{"compound": "TaHfTi₂C₂N₂", "space_group": "C2/m, no. 12", "system": "m/n superlattice, m = 2, n = 2", "method": "r2SCAN meta-GGA", "avg. distance from Hf to its 6 NNs [Å]": 2.241, "avg. distance from Ta to its 6 NNs [Å]": 2.209}